PBEsol gives a (11-20)-oriented MgZn2O3 surface (space group P3m1) (slab thickness = 4.8 Å) a mean distance to the nearest neighbour of 1.888 Å, a distance between the film's outermost nuclei of 3.288 Å and a shortest distance between two atoms of 1.844 Å.

PBEsol predicts that the (100) surface of MgZnO2 (space group Pmn21) (9.8 Å film) has a mean distance to the nearest neighbour of 1.928 Å, a distance between the film's outermost nuclei of 8.201 Å and a shortest distance between two atoms of 1.869 Å.

LDA predicts that the (001) surface of MnSe (space group Fm-3m) (10.2 Å film) has a mean distance to the nearest neighbour of 2.488 Å, a distance between the film's outermost nuclei of 7.927 Å and a shortest distance between two atoms of 2.482 Å.

PBEsol gives a (11-20)-oriented ordered ZnS0.5Te0.5 surface (space group P3m1) (slab thickness = 8.1 Å) a mean distance to the nearest neighbour of 2.354 Å, a distance between the film's outermost nuclei of 6.999 Å and a shortest distance between two atoms of 2.246 Å.

LDA gives a (11-20)-oriented Ge3C surface (space group P3m1) (slab thickness = 3.6 Å) a mean distance to the nearest neighbour of 1.992 Å, a distance between the film's outermost nuclei of 2.929 Å and a shortest distance between two atoms of 1.849 Å.

PBE gives a (11-20)-oriented Tl3Cl2I surface (space group P-6m2) (slab thickness = 4.6 Å) a mean distance to the nearest neighbour of 3.043 Å, a distance between the film's outermost nuclei of 2.554 Å and a shortest distance between two atoms of 2.965 Å.

PBEsol predicts that a (11-20)-oriented MoP surface (space group P-6m2) (slab thickness = 4.8 Å) has a mean distance to the nearest neighbour of 2.398 Å, a distance between the film's outermost nuclei of 3.677 Å and a shortest distance between two atoms of 2.338 Å.

PBE gives a (100)-oriented NiCuAl surface (space group Imm2) (slab thickness = 5.5 Å) a mean distance to the nearest neighbour of 2.441 Å, a distance between the film's outermost nuclei of 4.069 Å and a shortest distance between two atoms of 2.406 Å.

PBEsol gives a (010)-oriented Li2ZnGeO4 surface (space group C2/m) (slab thickness = 7.3 Å) a mean distance to the nearest neighbour of 1.896 Å, a distance between the film's outermost nuclei of 6.324 Å and a shortest distance between two atoms of 1.718 Å.

PBEsol predicts that a (001)-oriented TiO2-II surface (slab thickness = 9.8 Å) has a mean distance to the nearest neighbour of 1.827 Å, a distance between the film's outermost nuclei of 8.910 Å and a shortest distance between two atoms of 1.806 Å.

LDA gives the (010) surface of ScCu2InO4 (space group C2/m) (8.1 Å film) a mean distance to the nearest neighbour of 1.863 Å, a distance between the film's outermost nuclei of 6.323 Å and a shortest distance between two atoms of 1.787 Å.

PBEsol gives a (010)-oriented SnGe4Se2Te3 surface (space group Cm) (slab thickness = 8.2 Å) a mean distance to the nearest neighbour of 2.699 Å, a distance between the film's outermost nuclei of 6.723 Å and a shortest distance between two atoms of 2.565 Å.